DFT results

DFT-PBEsol predicts that FeMnMoV4W in Pmm2, #25 (1 + 1 superlattice) has a cell volume per atom of 12.8 Å³/atom.

DFT-HSE06 gives AuW3 in Pm-3n, #223 a theoretical VBM–CBM gap of 0.00 eV.

DFT-r2SCAN predicts that V2SiGeO4 in R-3m (2 + 2 superlattice) has a net magnetic moment μ of 0.52 μB per atom.

EAM (force field) predicts that Co2FeNi2Pt in Cm, #8 (2 + 2 superlattice) has a K_0 of 181 GPa.

PET-OMat-S (machine-learned potential) predicts that ordered Zr0.5Ti0.5Mn2 in F-43m, #216 has a polycrystalline P-wave velocity of 5.441 km s⁻¹, an aggregate shear-wave velocity V_S of 2.324 km s⁻¹ and a Debye characteristic temperature from elastic data of 328.3 K.

DFT-PBEsol predicts that ordered RbAlAs0.5P0.5 in P2/c, #13 (2 + 2 superlattice) has a cell volume per atom of 26.2 Å³/atom.

DFT-HSE06 gives LiS2Sc in P3m1, #156 a median ħω of optical transitions of 6.423 eV.

SCAN+rVV10 predicts that ordered ZnS0.5Te0.25Se0.25 in I-4, #82 (1 + 1 superlattice) has a CBM effective mass of 0.14 m₀.

PET-OMAD-S (machine-learned potential) gives AgCuP2Rb4 in Amm2, #38 (2 + 2 superlattice) a cell volume per atom of 29.2 Å³/atom.

DFT (LDA) predicts that A15 GaV3 has a mean density of states in a window of roughly ±0.4 eV centred on E_F of 1.505 states/eV per atom and a largest atomic spin magnetic moment of 0.000 μ_B.

rVV10 gives a sheet of PbAt2 (two layers, parallel, At over Pb) an electron affinity χ of 4.16 eV.

MACE-MPA-0 (machine-learned potential) gives AgAl in P21/m, #11 a formation energy of -0.05 eV per atom.

MACE-MPA-0 (machine-learned potential) gives Co3Cu2Ni3 in Pmn21, #31 (2 + 2 superlattice) a K_0 of 177 GPa.

DFT-HSE06 predicts that ordered Zr0.5Ti0.5GeO4 in P2/c, #13 (2 + 2 superlattice) has a cell volume per atom of 11.0 Å³/atom.

DFT-PBEsol predicts that BiCs2S4Sb in R3m, #160 (2 + 2 superlattice) has a formation energy of -0.76 eV per atom.

AM05 predicts that ZrTiSi in Pma2 (2 + 2 superlattice) (remark: doubtful: it includes the strain energy of another functional's geometry) has a formation energy of -0.67 eV per atom.

PET-OMat-S (machine-learned potential) predicts that CoFePt2 in Pmm2, #25 has a K_0 of 90 GPa.

OFR2 gives AlCZr3 in Pm-3m, #221 a cell volume per atom of 18.2 Å³/atom.

SevenNet-0 (machine-learned potential) predicts that MgCu2-type Al2La has a cell volume per atom of 22.5 Å³/atom.

DFT-PBEsol predicts that Ag2BiSb in Pmma, #51 (1 + 1 superlattice) has a cell volume per atom of 22.9 Å³/atom.

DFT-PBEsol gives CsGdSSe in P2/m, #10 (1 + 1 superlattice) (remark: doubtful) a CBM effective mass of 0.43 m₀.

SevenNet-0 (machine-learned potential) gives CGa2GeTi4 in P-6m2, #187 (2 + 2 superlattice) a polycrystalline shear modulus in the Voigt-Reuss-Hill approximation of 42.87 GPa, a VRH-averaged elastic modulus E of 115.7 GPa, a ν_VRH of 0.350, a polycrystalline P-wave velocity of 5.718 km s⁻¹, an aggregate shear-wave velocity V_S of 2.748 km s⁻¹ and a Debye characteristic temperature from elastic data of 371.4 K.

DFT-r2SCAN gives Al2PtRh2Ti2 in P21/m, #11 (2 + 2 superlattice) a formation energy of -0.89 eV per atom.

DFT-r2SCAN gives LuMn2Ru2ScSi4 in C222, #21 a formation energy of -0.79 eV per atom.

DFT-PBEsol gives LaCuAuGa2 in I-4m2 a cell volume per atom of 19.2 Å³/atom.

DFT (LDA) gives S2Se2SnTi in P2/m, #10 (2 + 2 superlattice) a mean density of states in a window of roughly ±0.4 eV centred on E_F of 0.298 states/eV per atom.

DFT-r2SCAN predicts that AsGd2O8V in I-4m2, #119 (1 + 1 superlattice) has a CBM effective mass of 1.94 m₀.

DFT-PBEsol predicts that Sc2SeSi in Cmcm, #63 has a formation energy of -1.32 eV per atom.

vdW-DF3-opt2 predicts that TaRu in P4/nmm has a mean density of states in a window of roughly ±0.4 eV centred on E_F of 0.884 states/eV per atom.

MACE-MPA-0 (machine-learned potential) gives Ag2AuPt in R-3m, #166 (2 + 2 superlattice) a cell volume per atom of 17.1 Å³/atom.

PET-OMat-S (machine-learned potential) predicts that C2Cu3Ni3 in R32, #155 (1 + 1 superlattice) has a K_0 of 148 GPa.

DFT-PBEsol predicts that B3NbTa in Amm2, #38 (1 + 1 superlattice) has a theoretical VBM–CBM gap of 0.00 eV.